Simulation summary

indium gallium oxide (amorphous, 1 In per 2 Ga), Ga atom (bonded to 5 O; to 4 O without the defect; 2.67 Å from the defect) at interstitial H (charge +1; as a hydroxyl; nearest metals Ga at 2.2 Å, Ga at 2.4 Å, Ga at 2.7 Å, Ga at 2.7 Å and Ga at 2.8 Å) by r2SCAN meta-GGA (remark: not checked against measurements; a learned potential made the glass; includes a lasting rearrangement of the glass; without the cell's charged background, about 0.2 eV higher per unit of positive charge; with the core hole its sign may differ) → Ga 1s BE shift (initial state only) vs. mean Ga BE of the defect-free film -0.17 eV, initial-state contribution to the Ga 1s binding energy shift, referenced to the same atom with no defect present 0.01 eV
gallium zinc oxide (amorphous, 2 Ga per 1 Zn), Ga atom (bonded to 4 O; 3.24 Å from the defect) at an O vacancy holding one H (charge +1; as H on metal; the missing O was bonded to 2 Ga and 1 Zn; nearest metals Zn at 1.9 Å, Ga at 2.0 Å, Ga at 2.5 Å, Ga at 3.1 Å and Ga at 3.2 Å) by r2SCAN meta-GGA (remark: not checked against measurements; a learned potential made the glass; without the cell's charged background, about 0.2 eV higher per unit of positive charge; with the core hole its sign may differ) → Ga 1s BE shift (initial state only) vs. mean Ga BE of the defect-free film 0.03 eV, initial-state contribution to the Ga 1s binding energy shift, referenced to the same atom with no defect present 0.12 eV